1. W2Mo2S5Te3 (P3m1), neutral tungsten vacancy defect (next to 3 S and 3 Te), supercell size: 48 atoms, reference: pure elements: rVV10 defect formation energy 2.50 eV
2. WMoS2Te2 (Pm), freestanding sheet, 3 monolayers: TM (remark: doubtful) electron affinity 4.89 eV
3. ordered Hf0.5Zr0.5N (Pmmn), tungsten substitutional on hafnium, substituted fraction x = 1/8: PBEsol density of states within about 0.4 eV of the Fermi level 0.285 states/eV per atom
4. Y4HfN5 (I4/m): PBEsol volume 13.5 Å³ per atom
5. YScO3 (Pnma), titanium substitutional on scandium, substituted fraction x = 1/8: CAM-B3LYP (remark: doubtful) calculated widest gap near the Fermi level 6.184 eV [observed: YScO3 (phase not stated): band gap 5.8 eV (film, co-sputtered on Ge)]
6. YScAlInN4 (P2/m), neutral scandium on the aluminum site, supercell size: 32 atoms, reference: pure elements: rSCAN (remark: doubtful: it includes the strain energy of another functional's geometry) defect formation energy -1.84 eV
7. alpha-BiSeO3Cl, neutral oxygen interstitial, supercell size: 24 atoms, reference: pure elements: MACE-MPA-0 (machine-learned potential) defect formation energy 0.36 eV
8. Ga5N2P2Sb (R3m): PET-MAD-S 1.6 (machine-learned potential) elastic constant C44 48.61 GPa, Poisson's ratio (Hill average) 0.279, longitudinal speed of sound in a polycrystal 5.381 km/s, transverse speed of sound in a polycrystal 2.981 km/s, elastic Debye temperature 377.9 K
9. ordered Zr0.5Ti1.5Ge (I4mm), (100) surface, 5.6 Å slab: PBEsol density of states within about 0.2 eV of the Fermi level 1.441 states/eV per atom
10. B2 YbZn (Pm-3m), Au substituting for Zn, 1 in 16: r2SCAN lattice constant a 3.545 Å
11. V5Ga3 (I-4m2): r2SCAN density of states within about 0.2 eV of the Fermi level 0.574 states/eV per atom
12. Mg2ScZn (F-43m), neutral scandium on the magnesium site (next to 4 Mg and 4 Zn), supercell size: 32 atoms: r2SCAN mean outward shift of the defect site's first shell of neighbours -0.001 Å, largest shift of a host atom 0.024 Å